According to HSE06, CoNiCu₄(010) surface (Cm, #8) (3.7 Å thick layer) (remark: doubtful: it includes the strain energy of another functional's geometry) has a surface energy γ of 1.55 J m⁻².
At the PBEsol level, tetragonal LaVO₄ shows a heat of formation of -3.04 eV/atom.
According to r2SCAN+SOC, TlInF₃(110) surface (C2/m, #12) (8.4 Å thick layer) has a conduction band minimum below the vacuum level of 3.12 eV.
At the HSE06 level, SrCaPtAl(11-20) surface (R3m, #160) (8.6 Å thick layer) shows a calculated band gap Eg of 0.00 eV.
At the r2SCAN level, the (100) surface of Sc2Ag3Ga2 (Cmmm) (10.3 Å film) (remark: doubtful: the differences between the cells may be largely numerical noise or rounding) shows a workfunction of 3.85 eV.
At the r2SCAN level, a neutral Lu-site vacancy (V_Lu) in Lu₂TiO₅ (C2/c, #15) (supercell of 32 atoms) shows a mean outward NN displacement Δr around the defect of 0.238 Å and a largest displacement of a host atom of 0.751 Å.
At the PBEsol level, Nb₂PdSi₂(100) surface (P4/mbm, #127) (15.9 Å thick layer) shows a workfunction of 3.90 eV.
According to HSE06, PdAuSnBi(11-20) surface (P3m1, #156) (4.3 Å thick layer) (remark: doubtful: it includes the strain energy of another functional's geometry) has a surface energy γ of 0.62 J m⁻².